PbAl2HfO6 [#121] / BLYP / theoretical smallest direct gap 3.544 eV
Cs2Li2TeSe3 [#156], at p = 0.5 GPa / GGA-PBE / theoretical smallest direct gap 0.906 eV